hexagonal Si2TaTi (P-6m2) by GGA-PBEsol → bulk modulus K 170 GPa